First-principles data

WZ AlAs / GFN1-xTB (tight binding) / lowest optical-branch frequency at the BZ center (negative for an imaginary mode) 38.16 cm^-1
TiSnS<sub>4</sub> [I-4, tetragonal], -3% uniaxial strain along [001] / LDA / lowest optical-branch frequency at the BZ center (negative for an imaginary mode) 77.58 cm^-1
La<sub>2</sub>Si<sub>2</sub>O<sub>7</sub> [P2<sub>1</sub>/m, monoclinic], +0.5% biaxial strain in the (001) plane / PBEsol / lowest optical-branch frequency at the BZ center (negative for an imaginary mode) 59.51 cm^-1 / average electronic part of the relative permittivity 3.380 / static refractive index n(0) averaged over directions 1.838; vs experimental value: unstrained La2Si2O7 (phase not stated): refractive index = 1.762 (at 589 nm, greatest principal value)
Bi2PtSnO6 [R-3] / PBE (remark: doubtful: it relaxed to a cell whose proportions differ from the given one's by over 8%) / lowest optical-branch frequency at the BZ center (negative for an imaginary mode) 39.41 cm^-1
GeSi7 [P-43m], -1.5% biaxial strain in the (001) plane / Tersoff (force field) / lowest optical-branch frequency at the BZ center (negative for an imaginary mode) 198.4 cm^-1
AgCuRu2 [Pmmm] / PBEsol / lowest optical-branch frequency at the BZ center (negative for an imaginary mode) 95.63 cm^-1
TiNbCo<sub>4</sub> [F-43m, cubic] / MACE-MPA-0 (machine-learned potential) / lowest optical-branch frequency at the BZ center (negative for an imaginary mode) 69.99 cm^-1
beta-Sn<sub>3</sub>N<sub>4</sub>, +1% biaxial strain in the (0001) plane / PBEsol / lowest optical-branch frequency at the BZ center (negative for an imaginary mode) 55.99 cm^-1
ordered SbTa<sub>0.5</sub>Nb<sub>0.5</sub>S<sub>4</sub>, two-dimensional crystal / PBE / lowest optical-branch frequency at the BZ center (negative for an imaginary mode) -41.03 cm^-1
TaSi<sub>4</sub>C<sub>5</sub> [R3m, rhombohedral] / GFN1-xTB (tight binding) / lowest optical-branch frequency at the BZ center (negative for an imaginary mode) 69.61 cm^-1
β-Si<sub>3</sub>N<sub>4</sub> / MACE-MPA-0 (machine-learned potential) / lowest optical-branch frequency at the BZ center (negative for an imaginary mode) 177.1 cm^-1
TaAl [P-6m2, hexagonal] / r2SCAN / lowest optical-branch frequency at the BZ center (negative for an imaginary mode) 175.9 cm^-1
cubic ZrO<sub>2</sub> / PBE / lowest optical-branch frequency at the BZ center (negative for an imaginary mode) 221.5 cm^-1
ordered Cd<sub>0.6</sub>Hg<sub>0.2</sub>Zn<sub>0.2</sub>S [Cm, monoclinic] / MACE-MPA-0 (machine-learned potential) / lowest optical-branch frequency at the BZ center (negative for an imaginary mode) 28.83 cm^-1
HfMoN<sub>2</sub> [P-6m2, hexagonal], at 12 GPa / PBEsol / lowest optical-branch frequency at the BZ center (negative for an imaginary mode) 167.3 cm^-1
NbMo3N4 [P-6m2] / PET-MAD-S 1.6 (machine-learned potential) / lowest optical-branch frequency at the BZ center (negative for an imaginary mode) 115.0 cm^-1
ZnO [P4<sub>2</sub>/mnm, tetragonal], at 6 GPa / PBEsol / lowest optical-branch frequency at the BZ center (negative for an imaginary mode) 18.50 cm^-1
β-cristobalite SiO<sub>2</sub> [Fd-3m, cubic], +0.5% biaxial strain in the (111) plane / PBEsol / lowest optical-branch frequency at the BZ center (negative for an imaginary mode) -73.57 cm^-1
GaSe, two-dimensional crystal, +1.2% biaxial strain in its plane / MACE-MPA-0+D3(BJ) (machine-learned potential) / lowest optical-branch frequency at the BZ center (negative for an imaginary mode) 56.66 cm^-1
YScGaN<sub>3</sub> [Imm2, orthorhombic] / PET-OMat-S (machine-learned potential) / lowest optical-branch frequency at the BZ center (negative for an imaginary mode) -171.1 cm^-1
LaIn<sub>3</sub> [Pm-3m, cubic] / vdW-DF-cx / lowest optical-branch frequency at the BZ center (negative for an imaginary mode) 67.90 cm^-1
ThO<sub>2</sub> [Fm-3m, cubic], +2% biaxial strain in the (001) plane, other dimensions held / r2SCAN / lowest optical-branch frequency at the BZ center (negative for an imaginary mode) 235.1 cm^-1 / average electronic part of the relative permittivity 4.493 / static refractive index n(0) averaged over directions 2.120 / n<sub>e</sub> − n<sub>o</sub> -0.021; vs experimental value: unstrained ThO2 (Fm-3m): electronic permittivity = 4.3 (square of refractive index above lattice frequencies), refractive index = 2.135 (single crystal, at 435.8 nm, immersion)
In<sub>2</sub>AlP<sub>2</sub>As [P3m1, trigonal] / MACE-MPA-0 (machine-learned potential) / lowest optical-branch frequency at the BZ center (negative for an imaginary mode) 51.13 cm^-1
PdCd<sub>3</sub> [Pm-3m, cubic], +1.5% uniaxial strain along [001] / PBEsol / lowest optical-branch frequency at the BZ center (negative for an imaginary mode) 93.28 cm^-1
ordered Cd<sub>0.5</sub>Zn<sub>0.5</sub>Se [P6<sub>3</sub>mc, hexagonal], +3% biaxial strain in the (0001) plane / PBEsol / lowest optical-branch frequency at the BZ center (negative for an imaginary mode) 29.69 cm^-1
CuVS<sub>2</sub> [P-3m1, trigonal] / MACE-MPA-0 (machine-learned potential) (remark: not the ground state) / lowest optical-branch frequency at the BZ center (negative for an imaginary mode) 26.06 cm^-1
NiAs-type SnCu [P63/mmc], -4.5% uniaxial strain along [0001], other dimensions held / PET-OMat-S (machine-learned potential) / lowest optical-branch frequency at the BZ center (negative for an imaginary mode) 113.5 cm^-1
SnSi<sub>4</sub>CGe<sub>4</sub> [R3m, rhombohedral] / PET-MAD-S 1.6 (machine-learned potential) / lowest optical-branch frequency at the BZ center (negative for an imaginary mode) 45.85 cm^-1
NbSe<sub>2</sub>, two-dimensional crystal / MACE-MPA-0 (machine-learned potential) / lowest optical-branch frequency at the BZ center (negative for an imaginary mode) 112.0 cm^-1
Ca<sub>4</sub>ZnO<sub>5</sub> [I4/m, tetragonal] / MACE-MPA-0 (machine-learned potential) / lowest optical-branch frequency at the BZ center (negative for an imaginary mode) -131.3 cm^-1
CuSnO3 [R32] / PBEsol / lowest optical-branch frequency at the BZ center (negative for an imaginary mode) 93.64 cm^-1
Pb<sub>2</sub>FeHgO<sub>4</sub> [P4/mmm, tetragonal] / PET-OMat-S (machine-learned potential) / lowest optical-branch frequency at the BZ center (negative for an imaginary mode) -105.8 cm^-1